We ran HSE06 on CsNiF₃ (space group Pm-3m, no. 221) (remark: not the ground state) and found that its enthalpy of formation is -2.57 eV per atom.

When Sn3Se5Te (space group Cm) is calculated with PET-OMAD-S (machine-learned potential) (remark: doubtful: it includes the strain energy of another functional's geometry), the enthalpy of formation is -0.14 eV per atom.

We ran LDA on In2Al3AsSb4 (space group R3m) (remark: doubtful: it includes the strain energy of another functional's geometry) and found that its enthalpy of formation is -0.18 eV per atom.

When Li₂PbSn (space group F-43m, no. 216) is calculated with LDA, the enthalpy of formation is -0.21 eV per atom.

We ran TM on Ni8AuPdSn2 (space group P3m1) (remark: doubtful: it includes the strain energy of another functional's geometry) and found that its enthalpy of formation is -0.10 eV per atom.

When TiVPtS₆ (space group Cm, no. 8) is calculated with BEEF-vdW, the enthalpy of formation is -0.83 eV per atom.

We ran HSE06 on Rb₂Al₂PbSn (space group P4mm, no. 99) (remark: doubtful: it includes the strain energy of another functional's geometry) and found that its enthalpy of formation is -0.14 eV per atom.

We ran TPSS on BaAlO₃ (space group Pm-3m, no. 221) and found that its enthalpy of formation is -2.62 eV per atom.